Computed values

| Formula | Case | Method | Remark | Atomic s spin population ρ_s in the PAW sphere [electrons] | n_p↑ − n_p↓ within the atomic PAW sphere [electrons] | d contribution to the atomic spin moment inside the PAW sphere [electrons] |
|---|---|---|---|---|---|---|
| amorphous Ga2O3 | Ga atom (neighbours O at 1.80, 1.89, 1.90 and 1.91 Å; nearest metal Ga at 2.89 Å; 2.92 Å from the defect) at interstitial H (charge 0; as unbonded H; nearest metals Ga at 2.6 Å, Ga at 2.9 Å, Ga at 2.9 Å, Ga at 2.9 Å and Ga at 3.0 Å) | LAK on r2SCAN geometries | a learned potential made the glass; the structure isn't a minimum in HSE06; this form is never the stable one in HSE06 | -0.001 | -0.002 | 0.000 |